reaction of [Cu(H2O)4]⁺ with C7H5N2⁻ in water yielding dissolved [Cu(C7H6N2)(OH)] plus 3 H2O, ligand, in any protonation state: benzimidazole | ωB97M-V/SMD//B3LYP-D4 with 12 explicit outer waters plus a DLPNO-CCSD(T) correction found without them (remark: the same calculation in ωB97M-V/SMD missed its lab check; the method's mean absolute error on like measurements is 2.3 log units) | log10 K_assoc at T = 25 °C: 13.0
amorphous TiO2 film surface with an areal OH density of 4.1/nm², reaction [C4H9S]* + Ru(tmm)(CO)3 → [C4H9S]Ru(tmm)(CO)2* + CO (Ru(tmm)(CO)3 = tricarbonyl(trimethylenemethane)ruthenium) at a full inhibitor layer of butanethiol (bound by BuSH + OH* → C4H9S* + H2O; 2.7 per nm²), less one molecule per cell,, supercell area 1.46 nm², p_gas = 10 Pa | transition-state theory on HSE06-D3(BJ)//r2SCAN+rVV10 (remark: not checked against measurements; from a constrained structure, not a true saddle; one patch of a glass that a learned potential made; with estimated vibrations) | log10 of the site-normalised net rate (s⁻¹) at 150 °C, parallel reactions not considered: -4.9 | log10 of the site-normalised net rate (s⁻¹) at 250 °C, parallel reactions not considered: -4.1 | log10 of the site-normalised net rate (s⁻¹) at 350 °C, parallel reactions not considered: -3.5
Ge, interstitial As (As(i)), lowest-energy state along the hop path | r²SCAN (remark: a rival form or path lies close; this method missed its lab check) | V_rel (q = +1, E_F = VBM): 31.7 Å3 | charge-state +1 relaxation volume, Fermi level pinned to the conduction band edge: 39.2 Å3
Y,H-codoped polar orthorhombic Hf0.5Zr0.5O2 (Pca2₁) with Y on 3.12% of cation sites and H on 1.56% of anion sites, stress-free, Zr16Hf15YO63H SQS supercell, one configuration | r²SCAN (remark: not checked against measurements) | ⟨ε_∞⟩: 4.86
tetragonal HfSiO4 (space group I41/amd), missing Hf atom (VHf), charge -2, atom: O with 1 O at 1.49 Å and 1 Si at 1.70 Å, 1.9 Å from the defect | HSE06 ΔSCF on r2SCAN geometries (remark: such values missed their lab check) | E_B(O 1s) − E_B(O 1s, perfect crystal): 1.61 eV
a-InGaZnO (In:Ga:Zn = 4:2:3), O atom (of a hydroxyl; neighbours Zn at 1.97 Å (which has 4 O), In at 2.15 Å (5 O), Zn at 2.24 Å (4 O); H at 1.005 Å; 1.0 Å from the defect) at interstitial H (charge +1; as a hydroxyl; nearest metals Zn at 2.4 Å, In at 2.5 Å, Zn at 2.6 Å, In at 2.7 Å and Ga at 3.0 Å), spectral broadening 1 eV, measured ZnO peak used as the energy calibration standard | r2SCAN with half a core hole (remark: not checked against measurements; a learned potential made the glass) | oxygen K-edge photoabsorption cross section at peak 1 of 2: 0.79 Mb | O K-edge absorption cross section at the 2nd of 2 peaks: 1.24 Mb
hexagonal TaSi2 (space group P6222), Li diffusion via vacancies, substitutional on the Si site, paired with a Si vacancy, chemical potentials limited by the elemental phases or spontaneous vacancy formation, competing compounds neglected | RPBE on r2SCAN geometries (remark: the same calculation in r2SCAN missed its lab check; a lower, disordered structure isn't counted; diffusion in real samples may be far faster) | activation energy of diffusion with equilibrium vacancies, Ta-rich: 1.90 eV | activation energy of diffusion with equilibrium vacancies, Si-rich: 2.57 eV
gas-phase reaction CH2CCHC(CH2)OH → CH2CCHCCH + H2O | ωB97M(2)//PBE0-D3(BJ) (remark: not checked against measurements) | reaction enthalpy at 298 K: 127.8 kJ/mol
an extra Li atom in amorphous ZrO2, charge +1, Fermi level at mid-gap, mean over cells' lowest sites | r²SCAN (remark: not checked against measurements; a learned potential made the glass) | incorporation energy with respect to bulk Li: -2.84 eV | solution energy relative to a free lithium atom: -4.41 eV
the aqueous equilibrium [Ru(C3H4N2)(H2O)5]³⁺ + C3H4N2 ⇌ [Ru(C3H4N2)2(H2O)4]³⁺ + H2O, ligand, in any protonation state: imidazole | ωB97M-V/C-PCM//B3LYP-D4 with no outer waters (remark: the same calculation in ωB97M-V/SMD missed its lab check) | log10 K_assoc at T = 25 °C: 13.8
wurtzite AlN with Er on 16.7% of the cation sites, stress-free, one quasi-random Al40Er8N48 cell | r2SCAN+rVV10 | effective coordination number of Al: 4.0 | mean bond length around Al: 1.906 Å | effective coordination number of Er: 4.0 | mean bond length around Er: 2.189 Å | effective coordination number of N: 3.7 | mean bond length around N: 1.923 Å
amorphous SiO2 film surface with an areal OH density of 4.1/nm², reaction O-H* + Mo(cht)(CO)3 → O-Mo(CO)3(cht·H)* (Mo(cht)(CO)3 = tricarbonyl(cycloheptatriene)molybdenum) at a full inhibitor layer of butylphosphonic acid (bound by BuPO3H2 + OH* → PC4H10O3* + H2O; 3.4 per nm²), 1.45 nm² supercell | optB88-vdW//r2SCAN+rVV10 (remark: not checked against measurements; one patch of a glass that a learned potential made; the slab has a lower form) | reaction energy to the adsorbed products, relative to the separated reactants: 0.84 eV
gaseous bismuth trichloride (BiCl3), Cl atom (bonded to Bi; one of 3 alike), free gas-phase molecule | r2SCAN+rVV10 | d_Cl-Bi: 2.43 Å
O interstitial in amorphous In-Ga-Zn-O (In:Ga:Zn = 1:3:6), where, in charge state 0, a peroxide bond joins an O lying 1.92 Å from Ga and 2.23 Å from Zn to an O lying 1.92 and 1.94 Å from two Ga atoms | r²SCAN (remark: a learned potential made the glass; not checked against measurements, and a related check on crystals missed; one site in one model) | transition level (0/−2) above E_v: 0.42 eV
ion-pair process e⁻ + Si2HCl5 → [SiCl3]⁻ + [SiHCl2]⁺ + e⁻ (gas phase), parent molecule: pentachlorodisilane | ωB97M-V//ωB97X-D3(BJ) (remark: not checked against measurements) | reaction threshold energy from thermochemistry at 0 K: 7.98 eV
non-crystalline In-Ga oxide of metal composition In:Ga = 1:1, Ga atom (bonded to 4 O; 2.99 Å from the defect) at an O vacancy holding one H (charge +1; as H on metal; the missing O was bonded to 3 In and 1 Ga; nearest metals Ga at 1.8 Å, In at 2.3 Å, In at 2.4 Å, Ga at 3.2 Å and In at 3.3 Å) | r²SCAN (remark: not checked against measurements; a learned potential made the glass; without the cell's charged background, about 0.2 eV higher per unit of positive charge; with the core hole its sign may differ) | Ga 1s binding energy shift in the initial-state approximation, relative to the Ga mean in the pristine film: 0.02 eV | change in the atom's initial-state Ga 1s binding energy on introducing the defect: -0.19 eV